r²SCAN+rVV10 predicts that a Pb atom occupying an In lattice site (Pb_In) in InP (indium phosphide) has an unpaired-spin count for q = +1 of 0.0 and an unpaired-spin count for q = 0 of 1.
DFT-r2SCAN gives a Fe atom occupying a Ga lattice site (Fe_Ga) in rhombohedral ZnInGaO4 (indium gallium zinc oxide) (R3m, rhombohedral) an unpaired-spin count for q = +1 of 4, an unpaired-spin count for q = 0 of 5, an on-site magnetic moment of Fe in the +1 charge state, integrated over the PAW sphere of 3.35 Bohr magnetons and an on-site magnetic moment of Fe in the 0 charge state, integrated over the PAW sphere of 4.07 Bohr magnetons.
DFT-r2SCAN gives a Ni atom occupying an Al lattice site (Ni_Al) in monoclinic InAl7N8 (Cm, monoclinic) (ordered alloy, Wyckoff position 2a, coordinated by 4 N at an average distance of 1.91 Å) an unpaired-spin count for q = +2 of 1, an unpaired-spin count for q = +1 of 2, an unpaired-spin count for q = 0 of 3, an unpaired-spin count for q = -1 of 2, an unpaired-spin count for q = -2 of 1 and an on-site magnetic moment of Ni in the +2 charge state, integrated over the PAW sphere of 0.91 Bohr magnetons.
DFT-r2SCAN gives a Sb atom occupying a Si lattice site (Sb_Si) in FeSi-type ruthenium monosilicide (P213, cubic) an unpaired-spin count for q = +1 of 0.0, an unpaired-spin count for q = 0 of 1 and an on-site magnetic moment of Sb in the 0 charge state, integrated over the PAW sphere of 0.00 Bohr magnetons.
DFT-r2SCAN gives interstitial Fe (Fe_i) in 3C-silicon carbide (F-43m, cubic) (remark: a lower state may be missing) an unpaired-spin count for q = +2 of 0.0, an unpaired-spin count for q = +1 of 1, an unpaired-spin count for q = 0 of 2 and an on-site magnetic moment of Fe in the 0 charge state, integrated over the PAW sphere of 1.49 Bohr magnetons.
DFT-r2SCAN predicts that a Pt atom occupying a Si lattice site (Pt_Si) in alpha-silicon nitride (Wyckoff 6c, CN = 4 (N), d_avg = 1.74 Å) (remark: the spin is unsure) has an unpaired-spin count for q = +2 of 0.0, an unpaired-spin count for q = +1 of 1, an unpaired-spin count for q = -1 of 1, an unpaired-spin count for q = -2 of 0.0, an unpaired-spin count for q = -3 of 1 and an unpaired-spin count for q = -4 of 0.0.
DFT-r2SCAN gives a Na atom occupying a Zr lattice site (Na_Zr) in triclinic HfZrO4 (HZO) (P-1, triclinic) (chemically ordered alloy) an unpaired-spin count for q = -1 of 0.0, an unpaired-spin count for q = -2 of 1 and an unpaired-spin count for q = -3 of 0.0.
DFT-r2SCAN predicts that an Ir atom occupying a Zr lattice site (Ir_Zr) in monoclinic zirconia (P21/c, monoclinic) (remark: the spin is unsure) has an unpaired-spin count for q = +3 of 2, an unpaired-spin count for q = +2 of 3, an unpaired-spin count for q = 0 of 1, an unpaired-spin count for q = -1 of 0.0, an unpaired-spin count for q = -3 of 0.0 and an on-site magnetic moment of Ir in the +3 charge state, integrated over the PAW sphere of 0.91 Bohr magnetons.
DFT-r2SCAN gives S at a substitutional site (S_C) in cubic C (carbon) (Fd-3m, cubic) an unpaired-spin count for q = +2 of 0.0, an unpaired-spin count for q = +1 of 1, an unpaired-spin count for q = 0 of 0.0, an unpaired-spin count for q = -1 of 1, an on-site magnetic moment of S in the +1 charge state, integrated over the PAW sphere of 0.17 Bohr magnetons and an on-site magnetic moment of S in the -1 charge state, integrated over the PAW sphere of 0.17 Bohr magnetons.
DFT-r2SCAN predicts that interstitial C (C_i) in tetragonal barium titanate (P4mm, tetragonal) (remark: the perfect host is probably unstable at 0 K; the spin is unsure; a lower state may be missing) has an unpaired-spin count for q = +4 of 0.0, an unpaired-spin count for q = +2 of 0.0, an unpaired-spin count for q = 0 of 0.0, an unpaired-spin count for q = -1 of 1, an unpaired-spin count for q = -2 of 0.0 and an on-site magnetic moment of C in the -1 charge state, integrated over the PAW sphere of 0.27 Bohr magnetons.
DFT-r2SCAN gives interstitial Ag (Ag_i) in baddeleyite-type hafnium oxide (remark: the spin is unsure; a lower state may be missing) an unpaired-spin count for q = +3 of 0.0, an unpaired-spin count for q = +2 of 1, an unpaired-spin count for q = +1 of 0.0, an unpaired-spin count for q = -1 of 0.0 and an on-site magnetic moment of Ag in the +2 charge state, integrated over the PAW sphere of 0.37 Bohr magnetons.
r²SCAN+rVV10 gives a Sb atom occupying a Se lattice site (Sb_Se) in monoclinic arsenic triselenide (P21/c, monoclinic) (4e Wyckoff site, 2 As neighbours, mean distance 2.45 Å) an unpaired-spin count for q = +3 of 0.0, an unpaired-spin count for q = +1 of 0.0, an unpaired-spin count for q = 0 of 1, an unpaired-spin count for q = -1 of 0.0 and an on-site magnetic moment of Sb in the 0 charge state, integrated over the PAW sphere of 0.28 Bohr magnetons.